Calculated properties

Crystal	Space group	System	Theory	Remark	Result
ZrRhAg2(100) slab	I4/mmm, #139	t_film = 3.8 Å	SevenNet-0 (machine-learned potential)	-	specific surface energy 1.35 J/m2
Zr8ZnN4	P-1, #2	neutral Zn self-interstitial, supercell of 26 atoms	DFT-PBEsol	doubtful: it relaxed to a cell whose proportions differ from the given one's by over 8%	electronic DOS in a window of about ±0.4 eV centered on the Fermi energy 0.498 states/eV per atom
Ir5Pt3Ni2	Cm, #8	-	SevenNet-l3i5 (machine-learned potential)	-	Hill-averaged shear modulus GH 89.22 GPa; polycrystalline Young's modulus (Hill) 237.7 GPa; ω_max(Γ) of the simulation cell 232.7 cm-1; mixing energy relative to Ir4Ni and Pt4Ni in the R-3m structure 13.84 meV/atom; Poisson's ratio (Hill) 0.332; aggregate compressional wave velocity VP 4.288 km/s
V6GeSb	Pm-3	-	hybrid DFT (HSE06)	-	electronic DOS in a window of about ±0.4 eV centered on the Fermi energy 0.687 states/eV per atom